Formula  Space group  System  Functional  Remark  Debye temperature derived from elastic moduli [K]  experiment
MgNa2Cl2Br2  Cmmm  -  vdW-DF2  -  234.2  -
Ge2C  C2221  -  r2SCAN  -  530.4  -
PbSr5Se6  P-31m  -  PBEsol  -  237.6  -
CdAgY  C2/m  -  HSE06  doubtful: it relaxed to a cell whose proportions differ from the given one's by over 8%  192.8  -
B4N3P  Amm2  -  PET-OMat-S (machine-learned potential)  -  1394  -
LaFeCuAl5  Imm2  -  HSE06  -  460.3  -
AlIn4P3Sb2  Imm2  -  PET-MAD-S 1.6 (machine-learned potential)  -  258.3  -
InZn2Ba2  C2/c  -  PBEsol  -  162.8  -
Ga3Sc6Cd2Mg  C2/m  -  r2SCAN  -  349.6  -
Al6RuNi5  Cmmm  -  r2SCAN  -  462.2  -
Zn4FeTi5  P4/mmm  -  LDA  -  331.2  -
Co5Cr  Amm2  -  MEAM (force field)  -  419.8  -
GaPdCa  P2_1/c  -  r2SCAN  -  268.9  -
Al4Ir2Fe  I4/mmm  at the lattice parameters of FeCo2Al4  r2SCAN  -  542.5  -
SnCd2S3  Immm  -  PBEsol  -  282.4  -
Rb2BaZn2S4  C2/m  -  r2SCAN  -  213.7  -
AuPdSb2  P-3m1  2 GPa  PBEsol  -  175.1  -
Pt2PdBaO6  Cmmm  -  r2SCAN  -  340.1  -
CoNiZrHf  F-43m  at the lattice parameters of HfZrRuCo  PBEsol  -  259.5  -
RhBaO6Br  P312  -  HSE06  -  399.5  -
Cd2SiTe4  I-42m  -  r2SCAN  -  158.2  -
Ta5Ni  C2/m  -  PET-OMat-S (machine-learned potential)  -  248.1  -
SbNO  I2_12_12_1  -  PBEsol  -  188.6  -
SrGe2Te3  P-3m1  -  r2SCAN  -  252.3  -
AlIn4PAs4  Cm  -  SevenNet-l3i5+D3(BJ) (machine-learned potential)  -  248.8  -
Zr2BC  Cmcm  -  r2SCAN  -  659.1  -
Cd2CaSSe2  Imm2  -  HSE06  -  176.0  -
HfRh  P4/mmm  on the lattice of TaRh  r2SCAN  -  247.8  unstrained HfRh (phase not stated): Debye temperature 270 K (calorimetric, annealed 3 h at 1600 °C, low-temperature specific heat)
Sc2Li2SiS6  Cc  -  HSE06  -  299.4  -
Al2YScO6  P-3m1  -  PBEsol  -  701.0  -
GaHg2NaS4  I-42m  -  PBEsol  -  187.9  -
CsH3Cd2S2O10  C2/m  on the lattice of CsH3Cu2S2O10  PBEsol  -  287.0  -